ScSb3Ga4O12 in P2 was studied in GGA-PBEsol, where its mean electron effective mass equals 0.61 m_e.

Within HSE06 hybrid DFT, Au4Se4IBr3 in P1 is found to have a mean electron effective mass of 0.40 m_e.

La4Ni3PtBi4 in P-43m was studied in GGA-PBEsol (remark: doubtful: the gap is so narrow that the bands may be inverted), where its mean electron effective mass equals 0.49 m_e.

Within GGA-PBEsol, RbLi2Sb in Fm-3m is found to have a mean electron effective mass of 0.43 m_e.

SrN3F in P21/m was studied in HSE06 hybrid DFT, where its mean electron effective mass equals 1.20 m_e.

Ag2MgSiS3Se in Cm was studied in r2SCAN meta-GGA, where its mean electron effective mass equals 0.23 m_e.

Within GGA-PBEsol, BeZnCdTe3 in Cc is found to have a mean electron effective mass of 0.12 m_e.

Within GGA-PBEsol, BaSnTe2 in R-3m is found to have a mean electron effective mass of 0.19 m_e.

CsNaMg2P2 in P4mm was studied in BEEF-vdW, where its mean electron effective mass equals 0.19 m_e.

AgAuIn2S4 in I-4 was studied in r2SCAN meta-GGA (remark: doubtful: the gap is so narrow that the bands may be inverted), where its mean electron effective mass equals 0.06 m_e.

AlB4P4Sb in I-4 was studied in r2SCAN meta-GGA, where its mean electron effective mass equals 0.33 m_e.

Within DFT-LDA, NaAsS2 in R-3m is found to have a mean electron effective mass of 0.22 m_e.

Within TASK, MgLuCuP2 in P3m1 is found to have a mean electron effective mass of 0.39 m_e.

Cu2HgBr2I2 in P1 was studied in r2SCAN meta-GGA, where its mean electron effective mass equals 0.24 m_e.

H2AsPZrO6 in P3 was studied in optPBE-vdW, where its mean electron effective mass equals 2.12 m_e.

Within DFT-LDA, K2HSCl in P21/m is found to have a mean electron effective mass of 0.43 m_e.